First-principles data

We ran r²SCAN+U+rVV10 on W2HBr5 (Ama2) and found that its calculated density is 5.65 g/cc. We ran DFT (r2SCAN) on SrLaTiO4 (strontium lanthanum titanium oxide) (C2/m) and found that its calculated density is 5.80 g/cc, its formation energy with respect to competing phases is 23 meV per atom, its cohesive energy per atom is 6.49 eV/atom and its density of states at the Fermi level is 0.21 per eV per atom. When HgAlF5 (mercury aluminum fluoride) (Immm) is calculated with DFT (r2SCAN), the calculated density is 5.57 g/cc, the formation energy with respect to competing phases is 46 meV per atom and the cohesive energy per atom is 4.06 eV/atom. When Rb2PdCr9S16 (rubidium palladium chromium sulfide) (P1) is calculated with DFT (r2SCAN), the calculated density is 3.93 g/cc, the formation energy with respect to competing phases is 25 meV per atom and the cohesive energy per atom is 4.07 eV/atom. When Ta3NiSe (tantalum nickel selenide) (Pmc21) is calculated with r²SCAN+rVV10, the calculated density is 14.49 g/cc, the formation energy with respect to competing phases is 173 meV per atom, the cohesive energy per atom is 6.81 eV/atom and the density of states at the Fermi level is 0.49 per eV per atom. When Fe(OH)3 (phase not stated) is measured, the density is 3.12 g/cm³ and the cohesive energy is 2639.8 kJ/mol (298.15 K, atomisation enthalpy at 298 K). We ran DFT (r2SCAN) on Fe(OH)3 (iron trihydroxide) (Cc) and found that its calculated density is 3.36 g/cc, its formation energy with respect to competing phases is 35 meV per atom and its cohesive energy per atom is 4.12 eV/atom. We ran r²SCAN+D3 on ZrI2 (zirconium(II) iodide) (R-3) and found that its calculated density is 5.57 g/cc and its formation energy with respect to competing phases is 67 meV per atom. When Rb2CuFeF6 (rubidium copper iron fluoride) (I4/mmm) is calculated with r²SCAN+U, the calculated density is 4.65 g/cc and the formation energy with respect to competing phases is 25 meV per atom. When CrOsF8 (chromium osmium fluoride) (C2/m) is calculated with r²SCAN+U, the calculated density is 5.24 g/cc. We ran DFT (r2SCAN) on NdMnNiGe2 (neodymium manganese nickel germanide) (I-4m2) and found that its calculated density is 7.55 g/cc, its formation energy with respect to competing phases is 4 meV per atom and its density of states at the Fermi level is 0.33 per eV per atom. When layered antiperovskite Na4OI2 is calculated with DFT (r2SCAN), the calculated density is 3.50 g/cc, the formation energy with respect to competing phases is -13 meV per atom and the cohesive energy per atom is 2.84 eV/atom. In the lab, Li3As (hexagonal, P63/mmc) shows a density of 2.42 g/cm³ (calculated from crystal structure). When Li3As (trilithium arsenide) (Fm-3m) is calculated with DFT-PBE, the calculated density is 2.76 g/cc and the cohesive energy per atom is 2.65 eV/atom. We ran DFT (r2SCAN) on PdSnF6 (palladium tin fluoride) (I4/m) and found that its calculated density is 4.28 g/cc, its formation energy with respect to competing phases is 22 meV per atom and its cohesive energy per atom is 3.78 eV/atom. In the lab, Ca2Hf7O16 (R-3) shows a density of 8.346 g/cm³ (powder). When Ca2Hf7O16 (calcium hafnium oxide) (R-3) is calculated with DFT (r2SCAN), the calculated density is 8.64 g/cc, the formation energy with respect to competing phases is 3 meV per atom and the cohesive energy per atom is 7.51 eV/atom. We ran r²SCAN+rVV10 on Cs2KYCl6 (cesium potassium yttrium chloride) (Fm-3m) and found that its calculated density is 2.97 g/cc, its formation energy with respect to competing phases is 12 meV per atom and its cohesive energy per atom is 4.01 eV/atom. We ran DFT (r2SCAN) on Ni4Be3P (nickel beryllium phosphide) (Im-3m) and found that its calculated density is 6.62 g/cc, its formation energy with respect to competing phases is 42 meV per atom, its cohesive energy per atom is 4.60 eV/atom and its density of states at the Fermi level is 0.46 per eV per atom. We ran DFT (r2SCAN) on the Zr-Ag compound ZrAg (Cmcm) and found that its calculated density is 8.30 g/cc, its formation energy with respect to competing phases is 141 meV per atom, its cohesive energy per atom is 4.26 eV/atom and its density of states at the Fermi level is 0.82 per eV per atom. When MnTcBr6 (Imm2) is calculated with r²SCAN+U+rVV10, the calculated density is 4.54 g/cc. When ordered K0.5Li0.5OsO3 (R3) is calculated with DFT (r2SCAN), the calculated density is 6.45 g/cc, the formation energy with respect to competing phases is 72 meV per atom and the cohesive energy per atom is 5.00 eV/atom. When post-perovskite NaIrO3 is calculated with DFT (r2SCAN), the calculated density is 7.84 g/cc, the formation energy with respect to competing phases is -11 meV per atom and the cohesive energy per atom is 4.53 eV/atom. We ran r²SCAN+rVV10 on ordered RbFe2Se1.5S1.5 (Pm) and found that its calculated density is 4.10 g/cc, its formation energy with respect to competing phases is 1 meV per atom and its cohesive energy per atom is 4.08 eV/atom. We ran r²SCAN+U on Ba3 Fe1 O7 Sb1 (I4mm) and found that its calculated density is 6.43 g/cc. We ran DFT (r2SCAN) on Ti2MnRh5B2 (P4/mbm) and found that its calculated density is 8.99 g/cc, its formation energy with respect to competing phases is 47 meV per atom, its cohesive energy per atom is 5.92 eV/atom and its density of states at the Fermi level is 0.34 per eV per atom. We ran r²SCAN+D4 on Br8 N3 P3 (Cm) and found that its calculated density is 3.17 g/cc and its formation energy with respect to competing phases is 55 meV per atom. We ran r²SCAN+D4 on Bi2IBr (C2/m) and found that its calculated density is 6.66 g/cc and its formation energy with respect to competing phases is 17 meV per atom. When CsK2LiSn4 (Cmcm) is calculated with DFT (r2SCAN), the calculated density is 3.66 g/cc and the cohesive energy per atom is 2.51 eV/atom. We ran DFT (r2SCAN) on LaZrGe (lanthanum zirconium germanide) (I4/mmm) (NM calculation) and found that its calculated density is 6.58 g/cc, its cohesive energy per atom is 5.22 eV/atom and its density of states at the Fermi level is 1.26 per eV per atom. We ran DFT (r2SCAN) on Ni2MnO4 (Imma) and found that its calculated density is 5.71 g/cc, its formation energy with respect to competing phases is 154 meV per atom, its cohesive energy per atom is 4.84 eV/atom and its density of states at the Fermi level is 0.25 per eV per atom. When Ga3SiCl6 (R3) is calculated with r²SCAN+D4, the calculated density is 2.61 g/cc. We ran r²SCAN+U on Mn5Br8 (manganese bromide) (C2/m) and found that its calculated density is 4.04 g/cc and its formation energy with respect to competing phases is 103 meV per atom. When GdHfTa3C5 (gadolinium hafnium tantalum carbide) (Cm) is calculated with DFT (r2SCAN), the calculated density is 12.76 g/cc, the formation energy with respect to competing phases is 28 meV per atom, the cohesive energy per atom is 7.93 eV/atom and the density of states at the Fermi level is 0.24 per eV per atom. In experiments on SiF4 (cubic, I-43m), the density is 2.12 g/cm³. When SiF4 (silicon(IV) fluoride) (I-42m) is calculated with rev-vdW-DF2, the calculated density is 2.31 g/cc.